Calculated properties

Sn₃Se (Pmm2, no. 25) was studied in r2SCAN+rVV10, where its Sn 5s partial density of states at the Fermi level per eV per Sn atom equals 0.076, its Sn 5p partial density of states at the Fermi level per eV per Sn atom equals 0.33 and its Se 4p partial density of states at the Fermi level per eV per Se atom equals 0.13.
La₄O (Pm3̄m, no. 221) was studied in r2SCAN+rVV10, where its La 5d partial density of states at the Fermi level per eV per La atom equals 1.09, its La 4f partial density of states at the Fermi level per eV per La atom equals 0.13 and its O 2p partial density of states at the Fermi level per eV per O atom equals 0.054.
Within r2SCAN+rVV10, K3LaTh2Te6 (C2/m) is found to have a La 5d partial density of states at the Fermi level per eV per La atom of 1.45, a La 4f partial density of states at the Fermi level per eV per La atom of 0.14, a Th 6d partial density of states at the Fermi level per eV per Th atom of 1.57, a Th 5f partial density of states at the Fermi level per eV per Th atom of 0.50, a Te 5s partial density of states at the Fermi level per eV per Te atom of 0.004 and a Te 5p partial density of states at the Fermi level per eV per Te atom of 0.10.
Zr2AsPS2 (Imm2) was studied in DFT (r2SCAN), where its Zr 4d partial density of states at the Fermi level per eV per Zr atom equals 0.29, its As 4s partial density of states at the Fermi level per eV per As atom equals 0.005, its As 4p partial density of states at the Fermi level per eV per As atom equals 0.16, its P 3p partial density of states at the Fermi level per eV per P atom equals 0.12 and its S 3p partial density of states at the Fermi level per eV per S atom equals 0.062.
RhCuAuIn (Pmmm) was studied in DFT (r2SCAN), where its Rh 4d partial density of states at the Fermi level per eV per Rh atom equals 0.35, its Cu 3d partial density of states at the Fermi level per eV per Cu atom equals 0.055, its Au 5d partial density of states at the Fermi level per eV per Au atom equals 0.043, its In 5s partial density of states at the Fermi level per eV per In atom equals 0.059 and its In 5p partial density of states at the Fermi level per eV per In atom equals 0.20.
Within DFT (r2SCAN), Mg₂Ni₂AgZn₅ (P4/mbm, no. 127) is found to have a Ni 3d partial density of states at the Fermi level per eV per Ni atom of 0.49, an Ag 4d partial density of states at the Fermi level per eV per Ag atom of 0.051 and a Zn 3d partial density of states at the Fermi level per eV per Zn atom of 0.008.
Within DFT (r2SCAN), NbCoIr (P63/mmc) is found to have a Nb 4d partial density of states at the Fermi level per eV per Nb atom of 0.40, a Co 3d partial density of states at the Fermi level per eV per Co atom of 0.59 and an Ir 5d partial density of states at the Fermi level per eV per Ir atom of 0.49.
HfRh₅In₄ (P4/mmm, no. 123) was studied in DFT (r2SCAN), where its Hf 5d partial density of states at the Fermi level per eV per Hf atom equals 0.28, its Rh 4d partial density of states at the Fermi level per eV per Rh atom equals 0.65, its In 5s partial density of states at the Fermi level per eV per In atom equals 0.034 and its In 5p partial density of states at the Fermi level per eV per In atom equals 0.24.
Within DFT (r2SCAN), Na₂SrGdF₈ (I4̄m2, no. 119) is found to have a Sr 4d partial density of states at the Fermi level per eV per Sr atom of 0.016, a Gd 5d partial density of states at the Fermi level per eV per Gd atom of 0.007, a Gd 4f partial density of states at the Fermi level per eV per Gd atom of 0.67 and a F 2p partial density of states at the Fermi level per eV per F atom of 0.85.
CaY2S3 (Immm) was studied in DFT (r2SCAN), where its Ca 3d partial density of states at the Fermi level per eV per Ca atom equals 0.22, its Y 4d partial density of states at the Fermi level per eV per Y atom equals 0.74 and its S 3p partial density of states at the Fermi level per eV per S atom equals 0.061.
Within DFT (r2SCAN), La₄Ru₂In₅ (P2/m, no. 10) is found to have a La 5d partial density of states at the Fermi level per eV per La atom of 0.50, a La 4f partial density of states at the Fermi level per eV per La atom of 0.090, a Ru 4d partial density of states at the Fermi level per eV per Ru atom of 0.69, an In 5s partial density of states at the Fermi level per eV per In atom of 0.041 and an In 5p partial density of states at the Fermi level per eV per In atom of 0.58.
Within DFT (r2SCAN), V₂Pd₄Pt₃ (C2/m, no. 12) is found to have a V 3d partial density of states at the Fermi level per eV per V atom of 1.45, a Pd 4d partial density of states at the Fermi level per eV per Pd atom of 0.43 and a Pt 5d partial density of states at the Fermi level per eV per Pt atom of 0.64.
V₄SbTe₈ (F4̄3m, no. 216) was studied in r2SCAN+rVV10, where its V 3d partial density of states at the Fermi level per eV per V atom equals 1.75, its Sb 5s partial density of states at the Fermi level per eV per Sb atom equals 0.12, its Sb 5p partial density of states at the Fermi level per eV per Sb atom equals 0.40, its Te 5s partial density of states at the Fermi level per eV per Te atom equals 0.020 and its Te 5p partial density of states at the Fermi level per eV per Te atom equals 0.21.
Within DFT (r2SCAN), NbFe4Si2 (P42/mnm) is found to have a Nb 4d partial density of states at the Fermi level per eV per Nb atom of 1.05, a Fe 3d partial density of states at the Fermi level per eV per Fe atom of 0.81 and a Si 3p partial density of states at the Fermi level per eV per Si atom of 0.20.
Ti₅B₂Se (I4/mcm, no. 140) was studied in DFT (r2SCAN), where its Ti 3d partial density of states at the Fermi level per eV per Ti atom equals 1.00, its B 2p partial density of states at the Fermi level per eV per B atom equals 0.10 and its Se 4p partial density of states at the Fermi level per eV per Se atom equals 0.032.
Within r2SCAN+rVV10, Ba₂AuZn (R3m, no. 160) is found to have a Ba 5d partial density of states at the Fermi level per eV per Ba atom of 1.21, an Au 5d partial density of states at the Fermi level per eV per Au atom of 0.060 and a Zn 3d partial density of states at the Fermi level per eV per Zn atom of 0.005.
TiW₂ (I4/mmm, no. 139) was studied in DFT (r2SCAN), where its Ti 3d partial density of states at the Fermi level per eV per Ti atom equals 0.84 and its W 5d partial density of states at the Fermi level per eV per W atom equals 0.81.
Gd₂Sc₂Ga₂O (I4/mmm, no. 139) was studied in DFT (r2SCAN), where its Gd 5d partial density of states at the Fermi level per eV per Gd atom equals 0.62, its Gd 4f partial density of states at the Fermi level per eV per Gd atom equals 0.022, its Sc 3d partial density of states at the Fermi level per eV per Sc atom equals 0.17, its Ga 4s partial density of states at the Fermi level per eV per Ga atom equals 0.011, its Ga 4p partial density of states at the Fermi level per eV per Ga atom equals 0.31 and its O 2p partial density of states at the Fermi level per eV per O atom equals 0.018.
Within DFT (r2SCAN), L12 ScIr₃ is found to have a Sc 3d partial density of states at the Fermi level per eV per Sc atom of 0.58 and an Ir 5d partial density of states at the Fermi level per eV per Ir atom of 0.98.
HfGa2 (Cmmm) was studied in DFT (r2SCAN), where its Hf 5d partial density of states at the Fermi level per eV per Hf atom equals 0.51, its Ga 4s partial density of states at the Fermi level per eV per Ga atom equals 0.023 and its Ga 4p partial density of states at the Fermi level per eV per Ga atom equals 0.13.
Y₃FeIn₂Al₃ (P6̄2m, no. 189) was studied in DFT (r2SCAN), where its Y 4d partial density of states at the Fermi level per eV per Y atom equals 0.37, its Fe 3d partial density of states at the Fermi level per eV per Fe atom equals 0.42, its In 5s partial density of states at the Fermi level per eV per In atom equals 0.008, its In 5p partial density of states at the Fermi level per eV per In atom equals 0.17 and its Al 3p partial density of states at the Fermi level per eV per Al atom equals 0.13.
Within DFT (r2SCAN), W₆Fe₆C (Fd3̄m, no. 227) is found to have a W 5d partial density of states at the Fermi level per eV per W atom of 0.62, a Fe 3d partial density of states at the Fermi level per eV per Fe atom of 0.53 and a C 2p partial density of states at the Fermi level per eV per C atom of 0.042.
Nb₄InC₂Sb (P6̄m2, no. 187) was studied in DFT (r2SCAN), where its Nb 4d partial density of states at the Fermi level per eV per Nb atom equals 0.58, its In 5s partial density of states at the Fermi level per eV per In atom equals 0.027, its In 5p partial density of states at the Fermi level per eV per In atom equals 0.13, its C 2p partial density of states at the Fermi level per eV per C atom equals 0.074, its Sb 5s partial density of states at the Fermi level per eV per Sb atom equals 0.033 and its Sb 5p partial density of states at the Fermi level per eV per Sb atom equals 0.14.
LaRh6Ge3Sb (P-6m2) was studied in DFT (r2SCAN), where its La 5d partial density of states at the Fermi level per eV per La atom equals 0.44, its La 4f partial density of states at the Fermi level per eV per La atom equals 0.059, its Rh 4d partial density of states at the Fermi level per eV per Rh atom equals 0.45, its Ge 4s partial density of states at the Fermi level per eV per Ge atom equals 0.045, its Ge 4p partial density of states at the Fermi level per eV per Ge atom equals 0.20 and its Sb 5s partial density of states at the Fermi level per eV per Sb atom equals 0.069.